DFT results

At the DFT-PBEsol level, a vanadium atom occupying a zirconium lattice site in Zr₂PtGa₂ (space group P4/mbm) (1 in 12) shows a ΔE_sub of 1.66 eV.

At the PET-OMAD-S (machine-learned potential) level, a germanium atom occupying a silicon lattice site (Ge_Si) in MgRuRhSi (space group F4̄3m) (1 in 8) shows a ΔE_sub of 0.71 eV.

According to PET-OMat-S+D3(BJ) (machine-learned potential), a lanthanum atom occupying a cerium lattice site (La_Ce) in a sheet of CeH₂P₂O₆ (1 in 4) has a ΔE_sub of 1.00 eV.

According to DFT-r2SCAN, a zinc atom occupying an aluminum lattice site (Zn_Al) (8-fold site) in LaPt₄Al₃ (space group R3̄m) (1 in 21) has a ΔE_sub of 1.05 eV.

At the DFT-HSE06 level, a silver atom occupying a magnesium lattice site (Ag_Mg) (14-fold site) in Mg₄Zn₃ (space group P6/mmm) (1 in 24) (remark: doubtful: it includes the strain energy of another functional's geometry) shows a ΔE_sub of -0.19 eV.

At the DFT-PBEsol level, a nitrogen atom occupying an oxygen lattice site (N_O) (next to 2 Bi and 2 In) in In₂BiO₅ (space group C2/c) (1 in 20) shows a ΔE_sub of 3.32 eV.

According to DFT-PBEsol, Ga substituting for Zn (next to 8 Y and 6 Zn) in Y6RhZn5 (space group C2/m) (1 in 15) has a ΔE_sub of -0.61 eV.

According to DFT-r2SCAN, a lead atom occupying an indium lattice site (Pb_In) in Ca₂PdIn (space group P4/mmm) (1 in 8) has a ΔE_sub of -0.23 eV.

According to r²SCAN-L, S substituting for N in Ti4MoC4N (space group R-3m) (1 in 4) (remark: doubtful: it includes the strain energy of another functional's geometry) has a ΔE_sub of 2.40 eV.

According to DFT-r2SCAN, a lead atom occupying a platinum lattice site (Pb_Pt) in BaPtN (space group P4₂/mmc) (1 in 8) has a ΔE_sub of 3.09 eV.

According to DFT-PBEsol, an indium atom occupying a tin lattice site (In_Sn) (next to 2 Ge and 2 Si) in Sn₂GeSi₉ (space group P1) (1 in 4) (remark: doubtful) has a ΔE_sub of 0.39 eV.

According to MACE-MPA-0 (machine-learned potential), an iridium atom occupying a titanium lattice site (Ir_Ti) in 1T-TiTe₂ (1 in 9) (remark: doubtful: it includes the strain energy of another functional's geometry) has a ΔE_sub of 1.80 eV.

At the DFT-HSE06 level, a tin atom occupying an indium lattice site (Sn_In) in ordered In₀.₂₅Ga₀.₇₅ (space group P4mm) (1 in 8) shows a ΔE_sub of 0.10 eV.

According to r²SCAN+rVV10, a chromium atom occupying a cadmium lattice site (Cr_Cd) in CdIn₂O₄ (space group I4₁/amd) (1 in 4) (remark: doubtful: the run may have ended in a false, metastable or unconverged electronic or spin state) has a ΔE_sub of 0.08 eV.

According to rVV10, an arsenic atom occupying a sulfur lattice site (As_S) (site 5 of 5) in ordered SnS₁.₂₅Se₀.₂₅Te₀.₅ (space group Pm) (1 in 10) has a ΔE_sub of 0.89 eV.

At the DFT-HSE06 level, a platinum atom occupying a silver lattice site (Pt_Ag) (6-fold site) in YAg₅ (space group F4̄3m) (1 in 20) shows a ΔE_sub of -1.12 eV.